First-principles data

formula, case, functional, minimum C–H bond length [Å], length of the longest carbon–hydrogen bond [Å], bond distance R(C–N) [Å]
"gaseous N,N'-diisopropyl-N'',N''-dimethylguanidine (Hguan)", "C atom (bonded to 3 H and N; one of 2 alike), free molecule", r²SCAN+rVV10, 1.09, 1.10, 1.45